DFT results

formula; case; theory; result
an isolated pair of neutral Ba and La atoms; lowest electronic state found, positive if the La end is positive; scalar-relativistic r2SCAN; "electric dipole moment at an internuclear distance of 2.4 Å -1.17 D; electric dipole moment at an internuclear distance of 2.6 Å -2.10 D; electric dipole moment at an internuclear distance of 2.8 Å -1.83 D"
gaseous [Sc(iPr)3]2; -; PBE0-D3(BJ); "total dipole moment 0.36 D; ε_HOMO -5.66 eV; calculated E_gap (HOMO-LUMO) 5.06 eV; E_ZPVE 1446.0 kJ/mol; standard-state entropy at 298 K 847 J/(mol K); harmonic wavenumber of the strongest infrared band 2981 cm^-1"
gaseous GaH2(OiPr); name: dihydrido(isopropoxo)gallium; ωB97M-V without VV10//ωB97X-D3(BJ); permanent electric dipole moment 1.09 D
gaseous ZrClI; name: chloroiodozirconium; ωB97M-V without VV10//ωB97X-D3(BJ); permanent electric dipole moment 1.63 D
gaseous AgCl(C2H4); -; PBE0-D3(BJ); "total dipole moment 7.18 D; ε_HOMO -7.24 eV; calculated E_gap (HOMO-LUMO) 5.26 eV; E_ZPVE 143.0 kJ/mol; standard-state entropy at 298 K 327 J/(mol K); harmonic wavenumber of the strongest infrared band 1003 cm^-1"
gaseous Ru(PhEt)(chd); PhEt: ethylbenzene, chd: 1,3-cyclohexadiene; PBE0-D3(BJ); "dipole moment (magnitude) 1.95 D; ε_HOMO -5.35 eV; calculated ΔE_HOMO-LUMO 5.10 eV; zero-point energy, E_ZPE 745.6 kJ/mol; Sm° (T = 298 K) 482 J/(mol K)"
gaseous Co(HCOO)(acac); acac: acetylacetonate; ωB97X-D3(BJ); magnitude of the dipole moment 3.56 D
gaseous Os(C6H8)(C6H6) (C6H8 has SMILES C1=CCCC=C1); from the crystal with space group P212121, 4 formula units per primitive cell, hypothetical packing copied from the Ru analogue; rev-vdW-DF2; "dipole moment magnitude 1.56 D; mean Os-C bond length 2.206 Å"
gaseous MoO(CH3N(CH3)NH)Cl3; -; ωB97X-D3(BJ); magnitude of the dipole moment 8.86 D
gaseous Ru(Si(OSiH3)3)Cp(CO)2; -; ωB97X-D3(BJ); magnitude of the dipole moment 3.87 D
Ge–Hg pair (neutral atoms, isolated); lowest-lying state found, taken as positive with the positive pole at Hg; scalar-relativistic r2SCAN; "electric dipole moment at an internuclear distance of 0.8 Å -1.51 D; electric dipole moment at an internuclear distance of 0.9 Å -0.33 D; electric dipole moment at an internuclear distance of 1 Å -0.95 D; electric dipole moment at an internuclear distance of 1.1 Å -1.02 D; electric dipole moment at an internuclear distance of 1.2 Å -0.41 D; electric dipole moment at an internuclear distance of 1.3 Å 0.04 D"
an isolated pair of neutral V and Rb atoms; lowest electronic state found, positive if the Rb end is positive; scalar-relativistic r2SCAN; "electric dipole moment at an internuclear distance of 0.25 Å 0.02 D; electric dipole moment at an internuclear distance of 0.3 Å 1.71 D; electric dipole moment at an internuclear distance of 0.35 Å 2.00 D; electric dipole moment at an internuclear distance of 0.4 Å 1.50 D; electric dipole moment at an internuclear distance of 0.45 Å 2.95 D; electric dipole moment at an internuclear distance of 0.5 Å 2.80 D"
gaseous GeMe3(hfac); hfac: hexafluoroacetylacetonato; PBE0-D3(BJ); "total dipole moment 3.44 D; ε_HOMO -7.80 eV; calculated E_gap (HOMO-LUMO) 5.37 eV; E_ZPVE 465.7 kJ/mol; standard-state entropy at 298 K 617 J/(mol K); harmonic wavenumber of the strongest infrared band 1292 cm^-1"
gaseous OsO3F; name: fluorotrioxoosmium; ωB97M-V without VV10//ωB97X-D3(BJ); permanent electric dipole moment 1.08 D
gaseous GaH3(NCMe); name: (acetonitrile)trihydridogallium; ωB97M-V without VV10//ωB97X-D3(BJ); permanent electric dipole moment 7.53 D
gaseous IrH2(EtCp); -; ωB97X-D3(BJ); magnitude of the dipole moment 3.31 D
gaseous Rh(acac)3; acac: acetylacetonato; PBE0-D3(BJ); "total dipole moment 0.01 D; ε_HOMO -6.10 eV; calculated E_gap (HOMO-LUMO) 5.16 eV; E_ZPVE 897.9 kJ/mol; standard-state entropy at 298 K 684 J/(mol K); harmonic wavenumber of the strongest infrared band 1645 cm^-1"
Xe–Bi pair (neutral atoms, isolated); lowest-lying state found, taken as positive with the positive pole at Bi; scalar-relativistic r2SCAN; "electric dipole moment at an internuclear distance of 0.9 Å 0.49 D; electric dipole moment at an internuclear distance of 1 Å -0.92 D; electric dipole moment at an internuclear distance of 1.1 Å -1.74 D; electric dipole moment at an internuclear distance of 1.2 Å -2.30 D; electric dipole moment at an internuclear distance of 1.3 Å -2.72 D; electric dipole moment at an internuclear distance of 1.4 Å -3.04 D"
gaseous SnH3(NiPr2); name: (diisopropylamido)trihydridotin; ωB97M-V without VV10//ωB97X-D3(BJ); permanent electric dipole moment 0.75 D
gaseous P(O)H; name: hydridooxophosphorus; ωB97M-V without VV10//ωB97X-D3(BJ); permanent electric dipole moment 2.41 D
gaseous Rh(iPr-amd)(CO)2; iPr-amd: N,N'-diisopropylacetamidinato; PBE0-D3(BJ); "total dipole moment 3.99 D; ε_HOMO -5.89 eV; calculated E_gap (HOMO-LUMO) 4.61 eV; E_ZPVE 687.0 kJ/mol; standard-state entropy at 298 K 581 J/(mol K); harmonic wavenumber of the strongest infrared band 2090 cm^-1"
gaseous ZnCl(hfac); name: chloro(hexafluoroacetylacetonato)zinc; ωB97M-V without VV10//ωB97X-D3(BJ); permanent electric dipole moment 2.72 D
an isolated pair of neutral Sc and I atoms; lowest electronic state found, positive if the I end is positive; scalar-relativistic r2SCAN; "electric dipole moment at an internuclear distance of 0.25 Å 0.66 D; electric dipole moment at an internuclear distance of 0.3 Å 0.66 D; electric dipole moment at an internuclear distance of 0.35 Å 1.18 D; electric dipole moment at an internuclear distance of 0.4 Å -0.43 D; electric dipole moment at an internuclear distance of 0.45 Å -2.84 D; electric dipole moment at an internuclear distance of 0.5 Å -5.91 D"
gaseous [InHCl2]2; -; PBE0-D3(BJ); "total dipole moment 0.06 D; ε_HOMO -8.91 eV; calculated E_gap (HOMO-LUMO) 7.14 eV; E_ZPVE 46.3 kJ/mol; standard-state entropy at 298 K 455 J/(mol K); harmonic wavenumber of the strongest infrared band 449 cm^-1"